{"compound": "CaRbCl3", "space_group": "R-3c", "method": "DD-RSH-CAM with spin-orbit coupling", "calculated band gap [eV]": 8.93}
{"compound": "BaMn2CmO6", "space_group": "P4/mmm", "method": "r²SCAN+U", "calculated band gap [eV]": 0.00}
{"compound": "Pt2PaLu", "space_group": "Pmc21", "method": "r2SCAN", "calculated band gap [eV]": 0.00}
{"compound": "HgPb2F6", "space_group": "I4/mmm", "method": "r²SCAN+rVV10", "calculated band gap [eV]": 3.03}